* Hf5Al2C3 [R-3m], -3.6% biaxial strain in the (0001) plane: GGA-PBEsol (remark: doubtful) density of electronic states g(E) within roughly 0.2 eV on either side of the Fermi level 0.296 states/eV per atom